amorphous SiO<sub>2</sub> slab bearing 4.1 OH per square nanometer of surface, band of the bend of OH bonded to Si (mixed with the Si-O stretch of OH bonded to Si; the 2nd highest in wavenumber of 3 such; one mode per cell) at the reacting site before the step O-H* + (O)2Hf(NEtMe)2* → (O)3Hf(NEtMe)* + HNEtMe (earlier: Hf(NEtMe)4 binds at O-H and loses NEtMe as HNEtMe, then the grafted group loses NEtMe as HNEtMe to another O-H), slab model with a cell area of 1.5 nm²
functional: r²SCAN+rVV10
remark: one small patch, and a learned potential made the glass
relative contribution of the named vibration to the band: 56 %